Formula	Space group	Theory	Result
CdPbSeTe	R3m, No. 160	DFT (PBEsol)	C44 26.47 GPa; Poisson's ratio (Hill) 0.326; polycrystalline longitudinal sound velocity 3.274 km s⁻¹; vt (polycrystal) 1.664 km s⁻¹; θD from elastic constants 183.7 K
InRh₃Fe₂	P-3m1, No. 164	PET-OMat-S (machine-learned potential)	C44 58.24 GPa